Calculated properties

## AsO2 in Pnma, scheme: MBD-FI, parts: layers
HSE06 without dispersion (on r2SCAN+D4's structures) results
exfoliation energy in HSE06 without a dispersion term: 28.7 meV/Å²

## 3R-niobium(IV) selenide, scheme: MBD-FI, parts: layers
HSE06 without dispersion (on r2SCAN+rVV10's structures) results
exfoliation energy in HSE06 without a dispersion term: -1.7 meV/Å²

## chromium germanium tritelluride (CrGeTe$_{3}$) in R$\bar{3}$, scheme: MBD-FI, parts: layers
HSE06 without dispersion (on r2SCAN+rVV10's structures) results
exfoliation energy in HSE06 without a dispersion term: -0.6 meV/Å²

## Nb3Te4Se2 in C2/m, scheme: MBD-FI, parts: layers
HSE06 without dispersion (on r2SCAN+rVV10's structures) results
exfoliation energy in HSE06 without a dispersion term: 3.5 meV/Å²

## BiScTe$_{3}$ in R3m, scheme: MBD-FI, parts: layers
HSE06 without dispersion (on r2SCAN+rVV10's structures) results
exfoliation energy in HSE06 without a dispersion term: 5.1 meV/Å²

## MnSb$_{2}$Se$_{4}$ in R$\bar{3}$m, scheme: MBD-FI, parts: layers
HSE06 without dispersion (on r2SCAN+rVV10's structures) results
exfoliation energy in HSE06 without a dispersion term: -1.0 meV/Å²

## Bi$_{4}$As$_{2}$Se$_{3}$ in P$\bar{3}$m1, scheme: MBD-FI, parts: layers
HSE06 without dispersion (on r2SCAN+D4's structures) results
exfoliation energy in HSE06 without a dispersion term: -0.7 meV/Å²

## SnH3CPO3 in P21/c, scheme: MBD-FI, parts: layers
HSE06 without dispersion (on r2SCAN+rVV10's structures) results
exfoliation energy in HSE06 without a dispersion term: -0.8 meV/Å²

## aluminium arsenite (AlAsO$_{3}$) in R$\bar{3}$, scheme: MBD-FI, parts: layers
the tool for HSE06 with many-body dispersion results
exfoliation energy in HSE06 without a dispersion term: -3.2 meV/Å²

## BiInSe$_{3}$ in R3m, scheme: MBD-FI, parts: layers
HSE06 without dispersion (on r2SCAN's structures) results
exfoliation energy in HSE06 without a dispersion term: 0.9 meV/Å²

## PbS in Cmcm, scheme: MBD-FI, parts: layers
HSE06 without dispersion (on r2SCAN+rVV10's structures) results
exfoliation energy in HSE06 without a dispersion term: 4.4 meV/Å²

## Ta$_{3}$Te$_{2}$ in I4/mmm, scheme: MBD-FI, parts: layers
HSE06 without dispersion (on r2SCAN+D4's structures) results
exfoliation energy in HSE06 without a dispersion term: 3.6 meV/Å²